Calculated properties

Task: estimate the ωB97M-V/SMD//B3LYP-D4 result for the second transition state in the aqueous cleavage of the Si-O bond of Si(OH)2-O in the ring Si(OH)2O(SiH2O) (a cluster model of strained SiO2) by water (3 further explicit waters, in pure water, associative path; at this point: H transfer).
Answer: Wiberg bond order (WBO) of the silicon–oxygen bond to the leaving group 0.51, partial charge on the central Si from IAO population analysis 1.86 e and IAO atomic charge on the departing O atom -1.08 e

Task: estimate the ωB97M-V/SMD//B3LYP-D4 result for the third transition state in the aqueous cleavage of the Si-O bond of Si(NH2)3-OSiH3 (a cluster model of silicon oxynitride) by water (helped by H3PO4) (3 further explicit waters, etchant at 1 mol/L, associative path; at this point: 2 H transfers).
Answer: Wiberg bond order (WBO) of the silicon–oxygen bond to the leaving group 0.61, partial charge on the central Si from IAO population analysis 1.79 e and IAO atomic charge on the departing O atom -1.03 e

Q: What does ωB97M-V/SMD//B3LYP-D4 give for the first transition state in the aqueous cleavage of the Si-O bond of Si(OH)-O at a bridgehead of the cage Si(OSiH2O)3SiH (a cluster model of SiO2) by F⁻ (3 further explicit waters, etchant at 1 mol/L, associative path; at this point: Si-F forms)?
A: The Wiberg bond order (WBO) of the silicon–oxygen bond to the leaving group is 0.64, the partial charge on the central Si from IAO population analysis is 1.91 e, the IAO atomic charge on the departing O atom is -1.02 e and the Si-F WBO (bond being formed) is 0.17.

Q: What does ωB97M-V/SMD//B3LYP-D4 give for the third transition state in the aqueous cleavage of the Si-O bond of Si(NH2)3-OSiH3 (a cluster model of silicon oxynitride) by HF2⁻ (3 further explicit waters, etchant at 1 mol/L, associative path; at this point: Si-O breaks and H transfer)?
A: The Wiberg bond order (WBO) of the silicon–oxygen bond to the leaving group is 0.20, the partial charge on the central Si from IAO population analysis is 1.82 e and the IAO atomic charge on the departing O atom is -0.90 e.

Task: estimate the ωB97M-V/SMD//B3LYP-D4 result for the second intermediate in the aqueous cleavage of the Si-O bond of Si(OH)3-OH by HF2⁻ (3 further explicit waters, etchant at 1 mol/L, associative path; at this point: adduct).
Answer: Wiberg bond order (WBO) of the silicon–oxygen bond to the leaving group 0.45, partial charge on the central Si from IAO population analysis 1.92 e, IAO atomic charge on the departing O atom -0.76 e and Wiberg bond order of the new Si–F bond 0.49

Q: What does ωB97M-V/SMD//B3LYP-D4 give for the second intermediate in the aqueous cleavage of the Si-O bond of Si(OH)2F-OSiH3 (a cluster model of SiO2) by acid hydrolysis with H3O⁺ (4 further explicit waters, etchant at 1 mol/L, associative path; at this point: adduct)?
A: The Wiberg bond order (WBO) of the silicon–oxygen bond to the leaving group is 0.68, the partial charge on the central Si from IAO population analysis is 1.93 e and the IAO atomic charge on the departing O atom is -1.03 e.

Task: estimate the ωB97M-V/SMD//B3LYP-D4 result for the first intermediate in the aqueous cleavage of the Si-O bond of SiF3-OB(OH)2 (a cluster model of borosilicate glass) by OH⁻ (3 further explicit waters, etchant at 1 mol/L, associative path; at this point: adduct).
Answer: Wiberg bond order (WBO) of the silicon–oxygen bond to the leaving group 0.66, partial charge on the central Si from IAO population analysis 2.01 e and IAO atomic charge on the departing O atom -0.89 e

Task: estimate the ωB97M-V/SMD//B3LYP-D4 result for the third transition state in the aqueous cleavage of the Si-O bond of Si(CH3)(OH)2-OSi(OH)3 (a cluster model of a low-k organosilicate) by HF2⁻ (3 further explicit waters, etchant at 1 mol/L, associative path; at this point: Si-O breaks).
Answer: Wiberg bond order (WBO) of the silicon–oxygen bond to the leaving group 0.21, partial charge on the central Si from IAO population analysis 1.86 e and IAO atomic charge on the departing O atom -0.89 e

Q: What does ωB97M-V/SMD//B3LYP-D4 give for the third transition state in the aqueous cleavage of the Si-O bond of Si(OSiH3)2(CH3)-OSiH3 (a cluster model of a low-k organosilicate) by HF with H3PO4 (3 further explicit waters, etchant at 1 mol/L, its parts already together, associative path; at this point: Si-O breaks)?
A: The Wiberg bond order (WBO) of the silicon–oxygen bond to the leaving group is 0.20, the partial charge on the central Si from IAO population analysis is 1.83 e and the IAO atomic charge on the departing O atom is -0.86 e.

Q: What does ωB97M-V/SMD//B3LYP-D4 give for the TS2 structure on the Si–O cleavage pathway of Si(OH)2F-OSi(OH)3 (a molecular model of SiO2) reacting with HF in water (3 further explicit waters, etchant at 1 mol/L, associative path; at this point: H transfer)?
A: The Wiberg bond order (WBO) of the silicon–oxygen bond to the leaving group is 0.45, the partial charge on the central Si from IAO population analysis is 1.97 e and the IAO atomic charge on the departing O atom is -0.93 e.

Task: estimate the ωB97M-V/SMD//B3LYP-D4 result for the fourth transition state in the aqueous cleavage of the Si-O bond of SiF3-OSi(OH)3 (a cluster model of SiO2) by water (helped by H2PO4⁻) (3 further explicit waters, etchant at 1 mol/L, associative path; at this point: Si-O breaks).
Answer: Wiberg bond order (WBO) of the silicon–oxygen bond to the leaving group 0.25, partial charge on the central Si from IAO population analysis 2.05 e and IAO atomic charge on the departing O atom -0.87 e

Task: estimate the ωB97M-V/SMD//B3LYP-D4 result for TS1 for Si-O hydrolysis of Si(OSiH3)F2-OSiH3 (SiO2 cluster model) in water (3 further explicit waters, in pure water, associative path; at this point: Si-O forms).
Answer: Wiberg bond order (WBO) of the silicon–oxygen bond to the leaving group 0.73, partial charge on the central Si from IAO population analysis 2.01 e, IAO atomic charge on the departing O atom -1.01 e and Si-O WBO (bond being formed) 0.20

Q: What does ωB97M-V/SMD//B3LYP-D4 give for the 1st TS for Si-O cleavage with NH2O⁻(aq) as the etching species and the Si(OH)F2-OSiH3 cluster standing in for SiO2 (3 further explicit waters, etchant at 1 mol/L, associative path; at this point: Si-O forms and 2 H transfers)?
A: The Wiberg bond order (WBO) of the silicon–oxygen bond to the leaving group is 0.66, the partial charge on the central Si from IAO population analysis is 1.92 e, the IAO atomic charge on the departing O atom is -1.03 e and the Si-O WBO (bond being formed) is 0.36.

Task: estimate the ωB97M-V/SMD//B3LYP-D4 result for the first intermediate in the aqueous cleavage of the Si-O bond of Si(OSiH3)F2-OSiH3 (a cluster model of SiO2) by water (helped by H2PO4⁻) (3 further explicit waters, etchant at 1 mol/L, associative path; at this point: adduct).
Answer: Wiberg bond order (WBO) of the silicon–oxygen bond to the leaving group 0.72, partial charge on the central Si from IAO population analysis 1.96 e and IAO atomic charge on the departing O atom -1.01 e

Q: What does ωB97M-V/SMD//B3LYP-D4 give for the first intermediate in the aqueous cleavage of the Si-O bond of Si(OH)F2-OSiH3 (a cluster model of SiO2) by HO2⁻ (keeping its O-O bond) (3 further explicit waters, etchant at 1 mol/L, associative path; at this point: adduct)?
A: The Wiberg bond order (WBO) of the silicon–oxygen bond to the leaving group is 0.64, the partial charge on the central Si from IAO population analysis is 1.94 e and the IAO atomic charge on the departing O atom is -1.01 e.

Task: estimate the ωB97M-V/SMD//B3LYP-D4 result for the first transition state in the aqueous cleavage of the Si-O bond of Si(OH)3-OSiH3 (a cluster model of SiO2) by F⁻ (3 further explicit waters, etchant at 1 mol/L, associative path; at this point: Si-F forms).
Answer: Wiberg bond order (WBO) of the silicon–oxygen bond to the leaving group 0.62, partial charge on the central Si from IAO population analysis 1.90 e, IAO atomic charge on the departing O atom -1.04 e and Si-F WBO (bond being formed) 0.23